[r2SCAN on HSE06 geometries] beta-Si3N4 [P63/m], interstitial C, charge 0, spin 1, about Cs symmetry, nucleus: N with 1 C at 1.40 Å, part of the defect and with the most spin (remark: in a test radical the isotropic part was over 25% off the all-electron value): ¹⁴N Fermi contact hyperfine constant = 39.2 MHz, ¹⁴N dipolar HFCC A_dip (A∥ = A_iso + 2A_dip) = -20.4 MHz
[PBEsol on HSE06 geometries] sinoite (disilicon dinitride oxide), oxygen divacancy (V_O–V_O), charge +1, spin 1/2, about Cs symmetry, nucleus: N with 3 Si at 1.69 to 1.75 Å, 1.69 Å from the atom with the most spin, mean of 2 alike (remark: this charge is never the stable one): ¹⁴N Fermi contact hyperfine constant = 11.1 MHz, ¹⁴N dipolar HFCC A_dip (A∥ = A_iso + 2A_dip) = 2.77 MHz, ¹⁴N nuclear quadrupole coupling constant = -1.78 MHz, spin density integrated over the atom's Voronoi cell = 0.055 electrons
[HSE06] wurtzite gallium(III) nitride, Cu substituting for Ga, charge -1, spin 1/2, about Cs symmetry, nucleus: N with 3 Ga at 1.92 Å and 1 Cu at 1.96 Å, 1.96 Å from the atom with the most spin: ¹⁴N Fermi contact hyperfine constant = 26.0 MHz, ¹⁴N dipolar HFCC A_dip (A∥ = A_iso + 2A_dip) = 7.07 MHz, ¹⁴N nuclear quadrupole coupling constant = 0.12 MHz, EFG asymmetry (Vxx − Vyy)/Vzz = 0.04, spin density integrated over the atom's Voronoi cell = 0.139 electrons, site-projected net spin of s character (PAW sphere) = 0.010 electrons
[DD-PBE0 on HSE06 geometries] wurtzite aluminium nitride, C substituting for N, charge 0, spin 1/2, about Cs symmetry, nucleus: N with 4 Al at 1.89 to 1.92 Å, 3.08 Å from the atom with the most spin: ¹⁴N Fermi contact hyperfine constant = 7.48 MHz, ¹⁴N dipolar HFCC A_dip (A∥ = A_iso + 2A_dip) = 3.37 MHz, ¹⁴N nuclear quadrupole coupling constant = 0.46 MHz, spin density integrated over the atom's Voronoi cell = 0.062 electrons